reaction Ni(CH3C(O)CHC(CH2)O)(acac)* → Ni(acac)* + CH3C(O)CHC(CH2)O* on Si-terminated NiSi2(111), acac: acetylacetonate; harmonic transition-state theory on r2SCAN+rVV10//rev-vdW-DF2 (remark: the same calculation in rev-vdW-DF2 missed its lab check on barriers; the barrier may be too low, as DFT didn't follow the whole path; the barrier may be far too high, as the path may not begin at the reactant's lowest pose); decadic logarithm of the forward rate coefficient in s⁻¹ at 200 °C 7.2; decadic logarithm of the forward rate coefficient in s⁻¹ at 300 °C 8.4; decadic logarithm of the forward rate coefficient in s⁻¹ at 400 °C 9.2; log10(k_rev/s⁻¹) at 300 °C, per site at unit coverages 3.2
amorphous In2O3, O atom (bonded to 4 In at 2.10 to 2.21 Å) (the lower in coupling of 2 such), defect-free, melt-quenched sample 4; r²SCAN (remark: such values missed their lab check; a learned potential made the glass); NQCC C_Q for ¹⁷O -1.94 MHz; quadrupolar asymmetry 0.84
SiOCH model surface of methylated a-SiO2 (2.8 Si-CH3/nm², 1.4 OH/nm²), reaction O-H* + Ru(EtCp)(dmpd) → O-Ru(dmpd)* + EtCpH (Ru(EtCp)(dmpd) = (2,4-dimethylpentadienyl)(ethylcyclopentadienyl)ruthenium), surface cell area 1.45 nm²; ωB97M-V//r2SCAN+rVV10 (remark: r2SCAN+rVV10 missed its lab check on barriers; one patch of a glass that a learned potential made; the slab may have a lower form); activation barrier from the adsorbed state 2.17 eV; ΔETS (vs. separated reactants) 1.08 eV
hexagonal La2O3 (P-3m1), vacancy of La, net spin 1 μB at charge 0 and 0 μB at charge -1, in a metastable form at charge -1; DD-r2SCAN (remark: the same atoms are lower as another defect; the host also self-traps holes; such values missed their lab check); Franck-Condon photoionization energy for hole release from charge 0 3.14 eV
gas-phase reaction Ru(EtCp)2 + C6H5OH → Ru(OC6H5)(EtCp) + EtCpH, second reactant: a molecular model of a phenolic hydroxyl; surface modeled: an oxidised carbon mask, or a resist; EtCpH: 1-ethylcyclopentadiene; ωB97X-D3(BJ) (remark: the new group bends back onto the metal, which a surface may not allow); distance between the newly bonded Ru and O atoms in the first product 2.03 Å; Mayer bond order between the newly bonded Ru and O atoms in the first product 0.56; Hirshfeld charge of Ru in the first product 0.33 e
LuNi2Ge2 (I4/mmm); GGA-PBEsol (remark: not checked against measurements); electron-phonon coupling strength λ 0.479; transport electron-phonon coupling constant λtr along a 0.563; transport electron-phonon coupling constant λtr along c 0.506; ω_log 12.0 meV
NH2/NH-terminated amorphous Si3N4 (4.3 NH2/nm², 4.3 NH/nm²), (tert-butyl)phosphine adsorbed, surface cell area 1.16 nm²; r2SCAN+rVV10 (remark: one patch of a glass that a learned potential made; the slab has a lower form); adsorption-induced change in cell dipole moment, positive with the positive end outward 0.04 e Å; zero-point energy (ZPE) contribution to the adsorption energy 0.02 eV; adsorption entropy ΔS_ads at 250 °C and 1 bar, harmonic approximation -155 J/(mol K)
clean Pt(111) vs. amorphous HfO2 with 6.7 OH/nm², initial uptake of MoO2Cl2 after the inhibitor acetylacetone (enol) (100 Pa; a layer with a one-molecule gap in each cell wherever it stays), gas-phase precursor at a pressure of 10 Pa; transition-state theory on r2SCAN+rVV10 (no better than guessing on published processes) (remark: this method missed its lab check on sticking probabilities; first steps on ideal surfaces, not a film's selectivity; one patch of a glass that a learned potential made; the limits are for a further step that takes 1 s or no time; this approach missed its lab check on selectivity; uptake on HfO2 is rough; uptake on Pt(111) may be too low); lower limit of log10 of the uptake-rate ratio Pt(111)/HfO2 at 400 °C -3.4; upper bound of log_10(r_Pt(111)/r_HfO2), r = uptake rate, at 400 °C 0.1
clean Ru(0001), reaction Ru(tmm)(CO)3 → C7H5O3Ru* + H* (by C-H scission; Ru(tmm)(CO)3 = tricarbonyl(trimethylenemethane)ruthenium) at a full inhibitor layer of CF3COOH (bound by CF3COOH → C2O2F3* + ½ H2; 6.3 per nm²), less one molecule per cell,, surface cell area 1.57 nm²; r2SCAN+rVV10 (remark: not checked against measurements; the inhibitors move aside, over an unknown barrier; the top may be a constrained point on the way into the layer); ΔETS (vs. separated reactants) 1.56 eV; transition-state energy difference between the inhibited and uninhibited surfaces (inhibited − uninhibited, each at its best site) 5.19 eV
NH3 adsorbed on hydroxylated rutile SnO2(110), with 4.7 terminal OH and 4.7 bridging OH per nm², coverage 0.78 per nm², intact; RPA@PBEsol//r2SCAN+rVV10 (remark: not checked against measurements; depends on the slab's thickness; at best metastable, as a reacted form is lower in r2SCAN+rVV10); E_slab+ads − E_slab − E_ads,free -0.44 eV
NMe3 adsorbed on bare RuO2(110), 0.85 intact molecules per nm²; r2SCAN+rVV10 (remark: the slab's magnetism is unchecked; the slab's magnetism is probably much exaggerated); shortest interfacial N-Ru bond, adsorbate N to substrate Ru 2.30 Å; maximum change in C–N bond length upon adsorption 0.031 Å; maximum change in C–H bond length upon adsorption -0.011 Å
Ag cluster with 4 atoms on Mo(110), most stable structure located, not reacted with the substrate; r2SCAN+rVV10 (remark: this method missed its lab check); binding energy per atom relative to isolated adatoms (positive = bound) 0.15 eV; detachment energy of one atom to an isolated adatom 0.26 eV; energy per atom relative to the bulk metal -0.05 eV; per-atom atomization energy of the supported cluster, to free atoms and the bare surface 3.22 eV; energy to split into supported clusters of 2 and 2 atoms 0.35 eV
two-atom system of uncharged Mn and In in free space, lowest electronic state found, interaction energy divided by the bare nuclear Coulomb repulsion; scalar-relativistic r2SCAN (remark: not checked against measurements); screening function of the repulsive pair potential at 1.3 Å 0.00328; screening function of the repulsive pair potential at 1.4 Å 0.00234; screening function of the repulsive pair potential at 1.5 Å 0.00162; screening function of the repulsive pair potential at 1.6 Å 0.00111; screening function of the repulsive pair potential at 1.8 Å 0.000484; screening function of the repulsive pair potential at 2 Å 0.000167
TaC (Fm-3m), Al randomly substituted for Ta, Ta-site fraction 12%, overall site fraction 5.8/100; GGA-PBEsol; typical dNN(Al–Al) 3.06 Å; typical distance d(Al–Ta) to the closest Ta atom 3.07 Å; typical distance d(Al–C) to the closest C atom 2.15 Å; typical dNN(Ta–Ta) 3.11 Å; typical distance d(Ta–C) to the closest C atom 2.20 Å; typical dNN(C–C) 3.09 Å
polar orthorhombic (Pca21) Hf0.5Zr0.5O2 with Sm on 18.8% of the cation sites and compensating vacancies on 4.69% of the O sites, stress-free, one Hf13Zr13Sm6O61 SQS, monodomain, 1 = long axis, 3 = polarization direction with fluorite as the nonpolar reference; r2SCAN+rVV10 (remark: not checked against measurements; the polar phase is strongly distorted; a more distorted form of the stress-free polar phase is lower); d33 -2.3 pm/V; d31 4.4 pm/V; d32 -2.0 pm/V; d15 1.6 pm/V; d24 12.1 pm/V; effective piezoelectric coefficient d33,f of a clamped film along c -1.70 pm/V
dissociation of SiH2N(C(CH3)(NCH3))(CH3)* into SiHN(C(CH3)(NCH3))(CH3)* and H* on Ru/Si-terminated RuSi(110) (CsCl structure); harmonic transition-state theory on RPBE//rev-vdW-DF2; decadic logarithm of the forward rate coefficient in s⁻¹ at 200 °C 8.8; decadic logarithm of the forward rate coefficient in s⁻¹ at 300 °C 9.6; decadic logarithm of the forward rate coefficient in s⁻¹ at 400 °C 10.2; log10(k_rev/s⁻¹) at 300 °C, per site at unit coverages 10.7
SiBr3Cl* → SiBr3* + Cl* on the Si-terminated NbSi2(10-12) surface; rev-vdW-DF2 (remark: not checked against measurements); energy change of the surface reaction, each species adsorbed on its own -1.40 eV
Rh(111) with one Rh atom 4.3 Å below the surface replaced by Cu; rev-vdW-DF2; vertical offset of Cu above the highest atoms of the clean substrate -4.35 Å; distance of Cu from the ideal lattice position 0.02 Å; shortest Cu–Rh distance 2.69 Å; Bader charge on Cu 0.21 e; greatest distance moved by a host atom 0.01 Å
Al–F bond scission on Al-terminated Al3Ta(110) (*Al(CH3CH(CH2)CH3)F2 → *Al(CH3CH(CH2)CH3)F + *F); r2SCAN+rVV10//rev-vdW-DF2 (remark: this method puts whole depositions too far uphill); energy change of the surface reaction, each species adsorbed on its own 0.84 eV
SiN(C(CH3)(NCH(CH3)2))(CH(CH3)2) adsorbate on the Ni/Si-terminated NiSi(111) slab; rev-vdW-DF2; net QTAIM charge on the adsorbate -0.30 e; ΔΦ (after minus before adsorption) at one adsorbate per 1.54 nm² -1.26 eV; highest harmonic wavenumber of the adsorbate 3125 cm^-1
homoepitaxial Cu adatom at a close-packed step of Cu(100), Al solute atoms sitting in every other site of the step edge; RPBE (remark: the same calculation in r2SCAN+rVV10 missed its lab check on metal adatoms; the added element's arrangement is assumed); E_ads(step foot) relative to the gas-phase atom (negative = exothermic) -2.815 eV
amorphous indium gallium zinc oxide with an atomic ratio of In:Ga:Zn = 1:1:2, Zn atom (bonded to 4 O; 3.14 Å from the defect) at interstitial H (charge -1; as H on metal; nearest metals In at 1.8 Å, In at 2.0 Å, In at 2.9 Å, Zn at 3.0 Å and Zn at 3.0 Å); r²SCAN (remark: such values missed their lab check; a learned potential made the glass; usually not the lowest form at this charge; includes a lasting rearrangement of the glass); C_Q (e²qQ/h) of ⁶⁷Zn 29.9 MHz; quadrupolar asymmetry 0.76
otherwise clean Si(001)-2×1 with one Sb atom as the first atom's dimer partner, reaction H* + H* → H2(g) (recombinative desorption) at neighbouring atoms of two dimers in one row (Si-H and Si-H), 2.36 nm² supercell; RPBE//r2SCAN+rVV10 (remark: r2SCAN+rVV10 missed its lab check on barriers; a bare dimer is flat rather than buckled in some state); reaction barrier 2.07 eV; barrier for the back reaction of the adsorbed products 0.10 eV
layered hexagonal AlN doped with 41.7 cat% Sc, held flat, unstressed, disorder represented by a single Al28Sc20N48 quasirandom cell; GGA-PBEsol (remark: not checked against measurements); relative energy (wurtzite phase = 0) 6.3 meV per formula unit
Ca-Si co-doped wurtzite AlN with 8.33% Ca and 8.33% Si on the cation sites, single-domain (0001) epitaxial film, 0% biaxial strain, alloy modeled by one Al40Ca4Si4N48 SQS; LDA (remark: not checked against measurements); C11 347 GPa; C12 136 GPa; C13 116 GPa; C33 321 GPa; C44 99 GPa
hydroxylated β-Ga2O3(010) (initially 5.8 terminal and 5.8 bridging OH/nm²) with 2.9 OH/nm² replaced by F, reaction OH(surface) + HF(g) → F(surface) + H2O(g), 1.37 nm² supercell; r2SCAN+rVV10 (remark: not checked against measurements); average ΔE of reaction over the coverage range from zero to the present coverage -0.41 eV; mean reaction energy between 0.7 nm⁻² and this coverage -0.40 eV
bare TiN(100), reaction SiH3(NSi2H6) → SiH2(NSi2H6)* + H*, 1.16 nm² cell, gas at 10 Pa; transition-state theory on optB88-vdW//r2SCAN+rVV10 (remark: r2SCAN+rVV10 missed its lab check on sticking probabilities; assumes that the H is carried off; with estimated vibrations); log10 of net reaction events per site per second at 150 °C, disregarding competing reactions 2.5; log10 of net reaction events per site per second at 250 °C, disregarding competing reactions 3.0; log10 of net reaction events per site per second at 350 °C, disregarding competing reactions 2.1; log10 of net reaction events per site per second at 450 °C, disregarding competing reactions 1.5
polar orthorhombic (Pca21) HfO2 with Y on 12.5% of the cation sites and Nb on 12.5% of the cation sites, stress-free, one Hf24Y4Nb4O64 SQS, monodomain, 1 = long axis, 3 = polarization direction with fluorite as the nonpolar reference; r²SCAN (remark: not checked against measurements); C11 318 GPa; C22 382 GPa; C33 375 GPa; C23 122 GPa; C13 90 GPa; C12 119 GPa
amorphous InGaZnO4, Ga atom (bonded to 4 O; 2.89 Å from the defect) at interstitial H (charge -1; as a hydroxyl; nearest metals Ga at 2.4 Å, Ga at 2.5 Å, Zn at 2.8 Å, Ga at 2.9 Å and Ga at 3.1 Å); HSE06 on r2SCAN geometries (remark: such values missed their lab check; a learned potential made the glass; metals trap two of the electrons, and in HSE06 such forms are almost never as stable as charge +1); gallium-71 quadrupolar coupling C_Q 15.9 MHz
aqueous cleavage of the Zn-O bond of Zn(OH)(H2O)2-OSn(OH)3 (a cluster model of an oxide of In, Ga, Zn or Sn, such as IGZO or ITO) by HF with H3O⁺, via initial addition of the incoming ligand to the metal, 1 M etchant as a preformed complex, 3 added explicit waters; ωB97M-V/SMD//B3LYP-D4 (remark: this method missed its lab check; the metal has fewer neighbors than in many solids, so may react far more easily than its film; the metal may hold too few waters; ωB97M-V's barriers on metals are below measured ones; forms with a further bridge, which can be much lower, were left out); free energy of activation ΔG_act (25 °C, max. rise from reactants or any prior minimum) 18.0 kJ/mol; base-10 logarithm of the per-bond Eyring rate in s⁻¹ at 25 °C and a pre-associated etchant concentration of 1 mol L⁻¹ 9.6
a-HfO2, one Ar atom, saddle-point configuration at one amorphous cell's Hf4O4 ring bottleneck, nearest atom 1.78 Å from the center in the gas-free matrix, minimum penetrant–matrix distance Ar–O 2.40 Å; r2SCAN+rVV10 (remark: a learned potential made the glass; bonds of the glass change; a lower path may be missing); Bader charge on Ar -0.01 e; max. glass-atom displacement 1.02 Å; energy cost of deforming the glass 2.23 eV
clean W(110), reaction Hf(OtBu)4 → C16H35HfO4* + H* (by C-H scission; Hf(OtBu)4 = tetrakis(tert-butoxo)hafnium) at a full inhibitor layer of butanal (bound by butanal → C4H7O* + ½ H2; 4.0 per nm²), less one molecule per cell,, supercell area 1.48 nm², p_gas = 10 Pa; transition-state theory on rev-vdW-DF2//r2SCAN+rVV10 (remark: not checked against measurements; with estimated vibrations); kB T² d ln k/dT for the reaction from the adsorbed state at 250 °C 0.79 eV; log10(k/s⁻¹) from the adsorbed state at 250 °C 2.1; log10 of the reverse rate constant in s⁻¹ at 250 °C 6.3; log10 of the reaction probability per surface collision at 250 °C -10.6